Calculated properties

Ga2AlP2Sb [Imm2] was studied in HSE06, where its lattice constant a equals 4.022 Å, its b-axis lattice constant equals 12.06 Å, its lattice parameter c equals 5.692 Å, its volumetric mass density equals 4.211 g/cm³, its avg. NN distance r_NN equals 2.413 Å and its separation of the closest pair of atoms equals 2.374 Å.
In substituting for Ca in Ca2Ti3O8 [C2/m] (1 in 8) was studied in r2SCAN, where its lattice constant a equals 11.06 Å, its b-axis lattice constant equals 6.061 Å, its lattice parameter c equals 5.050 Å, its mean dopant-site bond length (CN = 6) equals 2.229 Å and its volume change per atom equals -0.811 %.
Experiment gives PdLaP (P63/mmc) a = 4.269, c = 7.909 Å (Ni2In type). hexagonal PdLaP [No. 194] was studied in r2SCAN, where its lattice constant a equals 4.280 Å and its lattice parameter c equals 7.991 Å.
Within r2SCAN, MnFe4Pt3Ni2 [C2/m] is found to have a lattice constant a of 8.239 Å, a b-axis lattice constant of 3.781 Å and a lattice parameter c of 8.456 Å.